Computed values

reaction Mo(CH2CHCH2)Cp(CO)2* → Mo(CH2CHCH2)Cp(CO)* + CO* on Mo(110) precovered with 11.4 O per nm², lateral cell area: 1.75 nm² by RPBE//rev-vdW-DF2 (remark: the layer rearranges into a higher form than its reference, and a lower one may exist; the layer has a lower arrangement that the search missed; only an estimate, as no saddle converged; the reactant is unbound in this method, so this means little) -> activation barrier from the adsorbed reactant 1.51 eV
zirconium trialuminide (I4/mmm, no. 139), free-standing [110] NW (diameter 0.56 nm), D0₂₃-type, 8 atoms per period along the axis, Al6Zr2 by RPBE on rescaled r²SCAN geometries (remark: not checked against measurements; partly reconstructed from the ideal cut) -> excess energy over the bulk crystal (0 K) 1.189 eV/atom, excess energy per nominal surface area (0 K) 1.51 J/m²
formation of solid Mo5Si3 via 5 Mo(C6H6)2(g) + 3 SiCl4(g) + 6 H2(g) → Mo5Si3(s) + 10 C6H6(g) + 12 HCl(g) by RPBE//rev-vdW-DF2 (remark: this method missed its lab check, putting depositions too far uphill) -> electronic reaction energy -3.98 eV, reaction free energy with each gas at 1 bar (200 °C) -10.18 eV, reaction free energy with each gas at 1 bar (300 °C) -11.48 eV, reaction free energy with each gas at 1 bar (400 °C) -12.77 eV
O_i defect in amorphous In-Ga-Zn oxide, cation ratio In:Ga:Zn = 5:1:3, where the defect of charge 0 is a peroxide species, first O coordinated to Zn at 1.97 Å and In at 2.35 Å, second to In at 2.11 and 2.16 Å by DFT-HSE06 (remark: a learned potential made the glass; not checked against measurements, and a related check on crystals missed; one site in one model) -> transition level above valence band (0/-2) 1.34 eV
α-cristobalite SiO2(101) slab terminated with F at an areal density of 4.9 nm⁻², etch step (*O)3SiF + HF(g) + NH3(g) → (*O)2SiF2 + *OH + NH3(g) (HF breaking the Si-O back bond, with NH3 as the proton's relay), 1.63 nm² slab model by HSE06-D3(BJ)//r²SCAN+rVV10 with a CCSD(T) cluster correction (remark: not checked against measurements) -> co-adsorption energy of both molecules before reaction (negative if bound) -0.90 eV, reaction energy (from the separated reactants to the separated products) -0.25 eV, reaction energy (from the separated reactants to the adsorbed products, before desorption) -0.62 eV, desorption energy of the gaseous product 0.37 eV
zinc blende gallium monophosphide, Ge interstitial (Ge(i)), in the lowest-energy configuration along its migration path by DFT-HSE06 (remark: a rival form or path lies close; not checked against measurements) -> isotropic principal value of the elastic dipole (positive if it expands the crystal) (charge +2, Fermi level at the valence band top) 13.8 eV
CH3-precovered (7.8 nm⁻²), Si-terminated NbSi2(10-12) with adsorbed Si2H6, lateral cell area: 1.53 nm² by r²SCAN+rVV10//rev-vdW-DF2 (remark: the same calculation in rev-vdW-DF2 missed its lab check on clean surfaces; the surface itself rearranges; an adsorbed state may be short-lived; it may split as it lands; may include a further rebuilding of the surface; it binds differently on the clean surface) -> change in adsorption energy from the clean surface (positive if weaker) 0.73 eV
amorphous ternary oxide containing gallium and zinc in a mole ratio of 1 to 1, Ga atom (bonded to 5 O; 3.85 Å from the defect) at interstitial H (charge -1; as H on metal; nearest metals Zn at 1.6 Å, Zn at 1.7 Å, Ga at 3.2 Å, Ga at 3.2 Å and Ga at 3.5 Å) by LAK on r²SCAN geometries (remark: such values missed their lab check; a learned potential made the glass; usually not the lowest form at this charge; includes a lasting rearrangement of the glass) -> quadrupole coupling C_Q of ⁷¹Ga 10.6 MHz